{"formula": "tetragonal YZnSn2(1 0 0) slab", "sg": "P4/nmm", "case": "4.3 Å film", "xc": "DFT-r2SCAN", "workfunction [eV]": 4.2}
{"formula": "cubic IrCoGe2", "sg": "Fm-3m", "xc": "PET-OMat-S (machine-learned potential)", "bulk modulus B [GPa]": 159}